First-principles data

trigonal SrLaAu2P2 in No. 164, -1.2% uniaxial strain along [11-20] by PBEsol (remark: without LO-TO splitting) => highest optical phonon frequency at Γ 268 cm-1